Formula & Space group & System & Method & Remark & Result \\
\hline
MgC₂ (magnesium dicarbide) & P4₂/mnm & - & M06-2X & - & computed band-gap energy 6.6 eV \\
CsNaLiTaS4 & I-4 & at 2 GPa & r2SCAN & - & static relative permittivity 7 \\
CsRbCa2As2 & P4mm & - & MACE-MPA-0 (machine-learned potential) & - & elastic modulus C44 6.84 GPa; VRH Poisson's ratio 0.293; speed of sound (longitudinal, polycrystalline) 3.228 km s⁻¹; polycrystalline transverse sound velocity 1.746 km s⁻¹; Debye temperature (elastic) 176.2 K \\
Ti₄Pt₄In₂BiSb & I-4 & uniaxial strain ε = +1.5% along [110] & r2SCAN & without LO-TO splitting & maximum zone-center phonon frequency (no LO-TO splitting) 256 1/cm \\
InB₅P₄As₂ & P3m1 & - & PBEsol & - & lowest zone-centre optic mode frequency (negative when imaginary) 30.08 1/cm \\
SnGeSe4 & C2/m & +0.75% biaxial strain in the (100) plane & BEEF-vdW & - & lowest zone-centre optic mode frequency (negative when imaginary) 64.18 1/cm \\
GeS₂ (germanium(IV) sulfide) & I-42d & - & WC & - & computed minimum direct band gap 2.671 eV \\
yttrium vanadium sulfide YVS₄ & P-1 & - & BEEF-vdW & - & computed band-gap energy 1.3 eV \\
VMo2TaS8 & Pmm2 & +4.5% shear strain between [010] and [100] & r2SCAN+D3(BJ) & - & mean distance to the closest neighbouring atom 2.388 Å; shortest V–neighbor distance in the first coordination shell 2.347 Å; maximum first-shell V–neighbour separation r_max 2.374 Å \\
Mg6LaZr & P4/mmm & - & PET-OMat-S (machine-learned potential) & without LO-TO splitting & maximum zone-center phonon frequency (no LO-TO splitting) 259 1/cm \\
strontium silver telluride SrAg₂Te₂ & P-3m1 & - & SCAN & - & harmonic mean of the directional hole effective masses 0.238 m_e \\
titanium nickel phosphide TiNi₅P & P4/mmm & - & PBEsol & - & electronic DOS in a window of about ±0.2 eV centered on the Fermi energy 0.526 states/eV per atom; Hill shear modulus 80.09 GPa; E_Hill 213.3 GPa; elastic modulus C11 295.6 GPa; elastic modulus C12 174.8 GPa; elastic modulus C13 166.0 GPa \\
intermetallic Nb₃W₂Mo & P2/m & uniaxial strain ε = +0.75% along [001] & PET-OMat-S (machine-learned potential) & without LO-TO splitting & maximum zone-center phonon frequency (no LO-TO splitting) 231 1/cm \\
Mg4P2O & I4/mmm & - & LDA & - & static relative permittivity 31 \\
Ni3Si & Pm-3m & +2% uniaxial strain along [110] & HSE03 & - & atomic volume 10 Å³ per atom \\
ZrSi₂CGe₂ & Imm2 & ε_biax = +1.5% in the (100) plane & AM05 & - & electronic DOS in a window of about ±0.2 eV centered on the Fermi energy 0.328 states/eV per atom \\